Computed values

## As in place of one Si atom in the top plane of the Si-terminated hexagonal MoSi2(10-11) surface
RPBE on rescaled rev-vdW-DF2 geometries results
remark: the same calculation in rev-vdW-DF2 missed its lab check on pure metals
substitution energy (As taken from gaseous AsH3 minus 3/2 H2, Si returned to solid Si): -1.07 eV
segregation energy (from the like site 4.5 Å deep, negative if this site is favored): -1.67 eV

## magnesia (MgO), substitutional palladium impurity at the magnesium site, lowest formation energy configuration for each q
DD-r2SCAN results
remark: the supercell may bias an open shell's anisotropy; not checked against measurements
lowest principal value of the elastic dipole (positive if it expands the crystal) (charge -1, Fermi level at the valence band top): 9.1 eV
middle principal value of the elastic dipole (positive if it expands the crystal) (charge -1, Fermi level at the valence band top): 9.1 eV
highest principal value of the elastic dipole (positive if it expands the crystal) (charge -1, Fermi level at the valence band top): 17.4 eV